Computed values

Formula, System, Theory, Remark, "Carrier group velocity at the Fermi surface divided by that of the pristine host band, corrected for the array's zone folding", Fermi-surface spectral weight of the unfolded band [%], Relative Ce weight in the band's Fermi-surface states [%], Replaced-atom character of the undoped band at the Fermi surface [%]
Zn2SnO4 (P4122) containing 7.7×10²⁰ cm⁻³ substitutional Ce on Zn sites (3.12% site fraction), "neutral dopant in a periodic supercell, site coordinated by 4 O, undoped r2SCAN lattice parameters, without SOC", LAK on r2SCAN geometries, not checked against measurements; the relaxation didn't fully converge, 0.98, 96, 1.3, 1.1